First-principles data

When LiVPO$_{4}$ (Pnma, no. 62) is calculated with r2SCAN+U, the K$_{0}$ is 99 GPa.
When IrMo$_{3}$Te$_{5}$ (P-1, no. 2) is calculated with r2SCAN+rVV10, the average volume per atom is 27 A^3/atom.